Computed values

In2SnSe3 (space group P2_1/m) was studied in r²SCAN+rVV10, where its elastic stiffness constant C44 equals 18.6 GPa, its elastic stiffness constant C55 equals 10.8 GPa, its elastic stiffness constant C66 equals 17.1 GPa, its elastic stiffness constant C15 equals -4.2 GPa, its elastic stiffness constant C25 equals 3.2 GPa and its elastic stiffness constant C35 equals 12.1 GPa.

Within r²SCAN, α-RuP4 (space group P2_1/c) is found to have an elastic stiffness constant C46 of 22.1 GPa.

GaSn2Ge (space group I-42d) was studied in r²SCAN, where its elastic stiffness constant C11 equals 58.7 GPa, its elastic stiffness constant C12 equals 45.4 GPa, its elastic stiffness constant C13 equals 41.9 GPa, its elastic stiffness constant C33 equals 59.7 GPa, its elastic stiffness constant C44 equals 12.1 GPa and its elastic stiffness constant C66 equals 25.7 GPa.

Within r²SCAN, Mg2Ta2O7 (space group P-1) is found to have an elastic stiffness constant C11 of 194 GPa, an elastic stiffness constant C12 of 65.9 GPa, an elastic stiffness constant C13 of 78.2 GPa, an elastic stiffness constant C22 of 209 GPa, an elastic stiffness constant C23 of 91.2 GPa and an elastic stiffness constant C33 of 227 GPa.

Ca2SnO2Se2 (space group C2/m) was studied in r²SCAN (remark: elastically unstable), where its elastic stiffness constant C46 equals 12.3 GPa.

Sb4AsTe7 (space group P-3m1) was studied in r²SCAN+rVV10 (remark: elastically unstable), where its elastic stiffness constant C11 equals 44.9 GPa, its elastic stiffness constant C12 equals 50.3 GPa, its elastic stiffness constant C13 equals 25.4 GPa, its elastic stiffness constant C33 equals 35.7 GPa, its elastic stiffness constant C44 equals 12.5 GPa and its elastic stiffness constant C14 equals -2.6 GPa.

LaNi2Cu4 (space group I4/mmm) was studied in r²SCAN, where its elastic stiffness constant C11 equals 174 GPa, its elastic stiffness constant C12 equals 126 GPa, its elastic stiffness constant C13 equals 81.9 GPa, its elastic stiffness constant C33 equals 219 GPa, its elastic stiffness constant C44 equals 45.0 GPa and its elastic stiffness constant C66 equals 58.9 GPa.

ScGeTaO6 (space group P42nm) was studied in r²SCAN, where its elastic stiffness constant C11 equals 298 GPa, its elastic stiffness constant C12 equals 187 GPa, its elastic stiffness constant C13 equals 148 GPa, its elastic stiffness constant C33 equals 493 GPa, its elastic stiffness constant C44 equals 107 GPa and its elastic stiffness constant C66 equals 219 GPa.

Within r²SCAN+rVV10, Nb2Te9 (space group P-1) is found to have an elastic stiffness constant C24 of 5.7 GPa, an elastic stiffness constant C25 of 2.2 GPa, an elastic stiffness constant C26 of 4.6 GPa, an elastic stiffness constant C34 of 7.4 GPa, an elastic stiffness constant C35 of 6.3 GPa and an elastic stiffness constant C36 of 2.8 GPa.

PbZrO3 (space group P2_1/c) was studied in r²SCAN, where its elastic stiffness constant C44 equals 50.2 GPa, its elastic stiffness constant C55 equals 45.3 GPa, its elastic stiffness constant C66 equals 46.0 GPa, its elastic stiffness constant C15 equals 17.6 GPa, its elastic stiffness constant C25 equals -5.7 GPa and its elastic stiffness constant C35 equals -14.1 GPa.

Ta3WMo8 (space group Immm) was studied in r²SCAN, where its elastic stiffness constant C44 equals 98.1 GPa, its elastic stiffness constant C55 equals 99.5 GPa and its elastic stiffness constant C66 equals 150 GPa.

La4InGe3 (space group Pmm2) was studied in r²SCAN, where its elastic stiffness constant C11 equals 105 GPa, its elastic stiffness constant C12 equals 45.3 GPa, its elastic stiffness constant C13 equals 30.5 GPa, its elastic stiffness constant C22 equals 102 GPa, its elastic stiffness constant C23 equals 41.3 GPa and its elastic stiffness constant C33 equals 117 GPa.

Within r²SCAN, FeNiIrZn (space group I-4m2) is found to have an elastic stiffness constant C11 of 299 GPa, an elastic stiffness constant C12 of 114 GPa, an elastic stiffness constant C13 of 205 GPa, an elastic stiffness constant C33 of 238 GPa, an elastic stiffness constant C44 of 128 GPa and an elastic stiffness constant C66 of 83.3 GPa.

Within r²SCAN, YCuGa2 (space group Cmcm) is found to have an elastic stiffness constant C44 of 62.8 GPa, an elastic stiffness constant C55 of 50.7 GPa and an elastic stiffness constant C66 of 58.3 GPa.

Ag2SnF8 (space group C2/m) was studied in r²SCAN, where its elastic stiffness constant C11 equals 114 GPa, its elastic stiffness constant C12 equals 25.3 GPa, its elastic stiffness constant C13 equals 24.1 GPa, its elastic stiffness constant C22 equals 113 GPa, its elastic stiffness constant C23 equals 37.2 GPa and its elastic stiffness constant C33 equals 65.2 GPa.

Within r²SCAN+rVV10, Y5SiTe4 (space group I4/m) is found to have an elastic stiffness constant C16 of 16.4 GPa.

Sr2Pd2Bi (space group Immm) was studied in r²SCAN+rVV10, where its elastic stiffness constant C44 equals 17.4 GPa, its elastic stiffness constant C55 equals 24.1 GPa and its elastic stiffness constant C66 equals 33.4 GPa.

Within r²SCAN, Mn4As3 (space group C2/m) is found to have an elastic stiffness constant C11 of 137 GPa, an elastic stiffness constant C12 of 37.4 GPa, an elastic stiffness constant C13 of 39.9 GPa, an elastic stiffness constant C22 of 112 GPa, an elastic stiffness constant C23 of 32.8 GPa and an elastic stiffness constant C33 of 123 GPa.

BaIr4B4 (space group P42/n) was studied in r²SCAN, where its elastic stiffness constant C11 equals 311 GPa, its elastic stiffness constant C12 equals 128 GPa, its elastic stiffness constant C13 equals 188 GPa, its elastic stiffness constant C33 equals 377 GPa, its elastic stiffness constant C44 equals 94.4 GPa and its elastic stiffness constant C66 equals 99.7 GPa.

Within r²SCAN, Chevrel-phase DyMo6S8 is found to have an elastic stiffness constant C15 of 4.5 GPa.

Within r²SCAN, cubic K2SiF6 (space group Fm-3m) is found to have an elastic stiffness constant C11 of 39.0 GPa, an elastic stiffness constant C12 of 17.5 GPa and an elastic stiffness constant C44 of 12.5 GPa.

Within r²SCAN, Y2Pt2Si3 (space group Cmcm) is found to have an elastic stiffness constant C44 of 87.2 GPa, an elastic stiffness constant C55 of 76.3 GPa and an elastic stiffness constant C66 of 79.5 GPa.

C5H11MnNO6 (space group Cc) was studied in r²SCAN+U+rVV10, where its elastic stiffness constant C44 equals 13.8 GPa, its elastic stiffness constant C55 equals 12.9 GPa, its elastic stiffness constant C66 equals 9.6 GPa, its elastic stiffness constant C15 equals 5.8 GPa, its elastic stiffness constant C25 equals -5.1 GPa and its elastic stiffness constant C35 equals -3.0 GPa.

Ba3GaBi (space group C2/m) was studied in r²SCAN+rVV10, where its elastic stiffness constant C46 equals -4.1 GPa.